First-principles data

PBEsol+DMFT at 600 K with no U on the anions and a fixed double counting run on Fe₄GeP₃ in Pm, double counting: fixed, bands: pbesol, kelvin: 600 finished: DMFT magnetic-ion character of the band-edge states (lesser of the two edge values, 0 if there is no gap or a broad band defines it) = 0.00 %
DD-r²SCANH with spin-orbit coupling run on LiSrCuSnSe₄ in I4̄ finished: calculated electronic band gap = 1.9 eV
PBEsol+DMFT at 600 K with a fixed double counting, paramagnetic run on Th₄CoPd₁₄In in C2/m, double counting: fixed, bands: pbesol, kelvin: 600 finished: DMFT gap in the paramagnetic phase = 0.0 eV, DMFT quasiparticle mass enhancement m*/mb = 2.77, DMFT Sommerfeld coefficient Cel/T per formula unit = 48.8 mJ/(mol K²), maximum persistent local magnetic moment along one axis in the paramagnetic state (DMFT) = 1.17 μ_B, largest DMFT instantaneous local moment m_inst along the spin quantisation axis = 1.65 μ_B
r2SCAN meta-GGA run on ScNi₄Si₃ in P4/mmm finished: crystal density = 5.78 g/cc, ΔE vs. competing phases = 75 meV atom⁻¹, cohesive energy = 5.22 eV atom⁻¹, N(EF) = 0.74 per eV per atom
r2SCAN meta-GGA run on CaFe₂ScN₃ in P2/m finished: magnetization M = 0.0 Bohr magnetons per atom
r2SCAN meta-GGA run on WCo2Pt in Fm-3m finished: crystal density = 15.62 g/cc, ΔE vs. competing phases = 133 meV atom⁻¹, cohesive energy = 5.77 eV atom⁻¹, N(EF) = 0.43 per eV per atom
r2SCAN meta-GGA run on TaIr₃ in P6₃/mmc, no spin finished: crystal density = 21.24 g/cc, cohesive energy = 8.07 eV atom⁻¹, N(EF) = 0.332 per eV per atom [measured: TaIr3 (Pm-3m): density 20.6 g/cm³ (approximate)]
r²SCAN+U run on YNiO2 in C2/m finished: maximum atomic magnetic moment μ_max = 0.94 μ_B, saturation magnetic polarisation Js = 0.00 T, energy change from FM to the most stable non-FM ordering = -3.7 meV per magnetic atom
r2SCAN meta-GGA run on TlFeO2 in P63mc finished: crystal density = 6.47 g/cc, cohesive energy = 4.44 eV atom⁻¹
r²SCAN+rVV10 run on Ti₂(CN₂)N₂ in P3̄m1 finished: magnetization M = 0.0 Bohr magnetons per atom
r2SCAN meta-GGA run on Na₁₅SrIn₄O₉F₁₁ in Pm finished: crystal density = 4.14 g/cc, cohesive energy = 4.07 eV atom⁻¹
r²SCAN+DMFT at 600 K with a fixed double counting run on Ti4CrFeC4H2 in P4mm, double counting: fixed, bands: r2scan, kelvin: 600 finished: DMFT magnetic-ion character of the band-edge states (lesser of the two edge values, 0 if there is no gap or a broad band defines it) = 0.00 %
r2SCAN meta-GGA run on pyrochlore Y₂Ti₂O₇ finished: shear modulus G = 111 GPa, tensile modulus = 281 GPa
HSE06 hybrid DFT run on YMgCuAs₂ in P3m1 finished: calculated smallest direct band-gap energy Eg,dir = 1.84 eV, calculated fundamental gap including spin–orbit effects = 0.72 eV
r²SCAN+U run on NiTiSiO₅ in Pnnm finished: maximum atomic magnetic moment μ_max = 1.70 μ_B, saturation magnetic polarisation Js = 0.00 T, energy change from FM to the most stable non-FM ordering = -4 meV per magnetic atom
r2SCAN meta-GGA run on RbKAgO(NO₃) in P4 finished: volume = 19 Å³ per atom
PBEsol+DMFT at 600 K with a fixed double counting, paramagnetic run on Mn₄CN in P6̄m2, double counting: fixed, bands: pbesol, kelvin: 600 finished: DMFT gap in the paramagnetic phase = 0.0 eV, maximum persistent local magnetic moment along one axis in the paramagnetic state (DMFT) = 2.90 μ_B, largest DMFT instantaneous local moment m_inst along the spin quantisation axis = 3.32 μ_B
HSE06 hybrid DFT run on Cs2SrCdI6 in R3 finished: calculated smallest direct band-gap energy Eg,dir = 3.66 eV
r2SCAN meta-GGA run on Cu2Ge2O5 in R-3m (remark: the magnetic order is undecided) finished: magnetization M = 0.1 Bohr magnetons per atom
r2SCAN meta-GGA run on W9C in P1 finished: ΔE vs. competing phases = 64 meV atom⁻¹
r2SCAN meta-GGA run on Mn₂Fe₂Co in R3m finished: magnetization M = 2.9 Bohr magnetons per atom
r²SCAN+rVV10 run on CdIn₂SnBi₄ in I4̄2m, (213) facet finished: specific surface energy = 0.5 J m⁻²
HSE06 hybrid DFT run on Li₄Mn₈Fe₃AlO₁₆ in P4̄m2 finished: calculated electronic band gap = 2.6 eV
r²SCAN+rVV10 run on (H₃O)Ru₃O₆(SO₄)₂ in R3m finished: formation energy per atom = -1.1 eV atom⁻¹
r2SCAN meta-GGA run on SrCaNi2O4 in I4/mmm finished: crystal density = 5.27 g/cc, ΔE vs. competing phases = 115 meV atom⁻¹, cohesive energy = 5.10 eV atom⁻¹, N(EF) = 0.24 per eV per atom
r2SCAN meta-GGA run on Ba₄CoO₄S in P3m1 finished: maximum atomic magnetic moment μ_max = 2.17 μ_B, saturation magnetic polarisation Js = 0.00 T, energy change from FM to the most stable non-FM ordering = -7 meV per magnetic atom
r²SCAN+rVV10 run on wurtzite MgS finished: formation energy per atom = -1.6 eV atom⁻¹ [measured: MgS (Fm-3m): formation enthalpy -346 kJ/mol (298.15 K)]
r2SCAN meta-GGA run on AuGeN in P6₃cm finished: volume = 17 Å³ per atom
DFT (PBEsol) run on SrGaSn₅ in Cm finished: calculated electronic band gap = 0.0 eV
r²SCAN+rVV10 run on AuTaSbS₅ in P1̄ finished: formation energy per atom = -0.5 eV atom⁻¹
r2SCAN meta-GGA run on Pd6CuCd5 in Immm, (112) surface finished: specific surface energy = 1.3 J m⁻²
r²SCAN+U+rVV10 run on TiSnO₂ in P2₁ finished: crystal density = 4.97 g/cc, ΔE vs. competing phases = 69 meV atom⁻¹